First-principles data

borophosphosilicate glass with three B and two P to 14 Si (modelled as Si28B6P4O75), reaction P=O + NH3 → P(NH2)-OH of one molecule with one P=O bond, at one 1.45 Å bond picked as typical, with the attacked P bonded to O at 1.45, O at 1.56, O at 1.57 and O at 1.58 Å, and the double bond's O to 1 P, at the transition state by r2SCAN+rVV10 (remark: the glass is a bond-switching model) → Bader charge of the attacked P 3.72 e, Bader charge of the double bond's O -1.41 e, Bader charge of the molecule's N -1.40 e, Bader charge of the transferred H 0.58 e
Si32P4O74 model of phosphosilicate glass with one phosphorus atom per eight silicon atoms, reaction P=O + H2O → P(OH)-OH of one molecule with one P=O bond, at one 1.46 Å bond picked as typical, with the attacked P bonded to 4 O, and the double bond's O to 1 P, in the product by r2SCAN+rVV10 (remark: the glass is a bond-switching model) → Bader charge of the attacked P 3.77 e, Bader charge of the double bond's O -1.38 e, Bader charge of the molecule's O -1.41 e, Bader charge of the transferred H 0.62 e